DFT results

orthorhombic ordered InP0.5As0.5 (Pca2_1), (110) surface, 10.3 Å slab / HISS (remark: doubtful: it includes the strain energy of another functional's geometry) / surface energy 0.76 J/m2
Mg2ZnN2 (I4/mmm), (100) surface, 4.7 Å film / DFT-HSE06 (remark: doubtful: it includes the strain energy of another functional's geometry) / surface energy 1.90 J/m2
tetragonal La2PdO2 (I4/mmm), (101) surface, 11.3 Å slab / MACE-MPA-0 (machine-learned potential) / surface energy 0.54 J/m2
tetragonal ZrMn2B2 (I4/mmm), (100) surface, 11.8 Å slab / DFT-PBEsol / surface energy 3.20 J/m2
orthorhombic Li2SnO3 (lithium metastannate) (Cmc2_1), (100) surface, 15.1 Å slab / PET-MAD-S 1.6 (machine-learned potential) / surface energy 0.72 J/m2
tetragonal Mg4IrCu (P4/mmm), (101) surface, 9.1 Å slab / DFT-r2SCAN / surface energy 1.33 J/m2
Rh2InP (Pmmn), (100) surface, 5.3 Å film / DFT-HSE06 (remark: doubtful: it includes the strain energy of another functional's geometry) / surface energy 1.46 J/m2
monoclinic CrFe2Pd8 (C2/m), (001) surface, 11.6 Å slab / HISS (remark: not the ground state; doubtful: it includes the strain energy of another functional's geometry) / surface energy 1.55 J/m2
tetragonal AuAsO4 (I-4), (100) surface, 6.0 Å slab / DFT (LDA) (remark: doubtful: it includes the strain energy of another functional's geometry) / surface energy 0.44 J/m2
hexagonal Sr2Pt3Zn6 (P-62m), (10-10) surface, 20.0 Å slab / SG4 (remark: doubtful: it includes the strain energy of another functional's geometry) / surface energy 0.96 J/m2
NbVSb4 (Cm), (010) surface, 3.6 Å film / MACE-MPA-0 (machine-learned potential) / surface energy 0.82 J/m2
Sc2Co2Si (C2/c), (010) surface, 10.0 Å film / MACE-MPA-0 (machine-learned potential) / surface energy 1.79 J/m2
BeCu (Pm-3m), (110) surface, 15.1 Å film / DFT (LDA) (remark: doubtful: it includes the strain energy of another functional's geometry) / surface energy 2.20 J/m2
ScNiP (Pnma), (001) surface, 7.0 Å film / DFT-HSE06 (remark: doubtful: it includes the strain energy of another functional's geometry) / surface energy 2.14 J/m2
orthorhombic TiCoNi2Al2 (Cmmm), (010) surface, 18.6 Å slab / vdW-DF2 (remark: doubtful: it includes the strain energy of another functional's geometry) / surface energy 1.06 J/m2
hexagonal BaLaAu4 (P6/mmm), (11-20) surface, 7.1 Å slab / HISS (remark: doubtful: it includes the strain energy of another functional's geometry) / surface energy 0.84 J/m2
tetragonal Y5PtZn4 (P4/mmm), (101) surface, 10.4 Å slab / DFT-HSE06 (remark: doubtful: it includes the strain energy of another functional's geometry) / surface energy 1.28 J/m2
tetragonal Cs3Ag2Cl3Br2 (I4/mmm), (100) surface, 5.1 Å slab / PET-OMAD-S (machine-learned potential) / surface energy 0.12 J/m2
monoclinic RhAg2F8 (C2/m), (001) surface, 8.7 Å slab / SevenNet-0 (machine-learned potential) / surface energy 0.07 J/m2
trigonal ZrNb2WN4 (P3m1), (11-20) surface, 7.4 Å slab / DFT-PBEsol / surface energy 2.41 J/m2
trigonal MgCd3SeTe3 (P3m1), (11-20) surface, 9.0 Å slab / DFT (LDA) (remark: doubtful: it includes the strain energy of another functional's geometry) / surface energy 0.36 J/m2
hexagonal HfZr2 (P6/mmm), (10-11) surface, 10.0 Å slab / LDA (VWN) (remark: doubtful: it includes the strain energy of another functional's geometry) / surface energy 2.05 J/m2
tetragonal NbMo4 (I4/m), (100) surface, 3.5 Å slab / SCAN+rVV10 (remark: doubtful: it includes the strain energy of another functional's geometry) / surface energy 3.28 J/m2
tetragonal Fe2CoPtNi2 (P4mm), (110) surface, 3.6 Å slab / HISS (remark: doubtful: it includes the strain energy of another functional's geometry) / surface energy 1.56 J/m2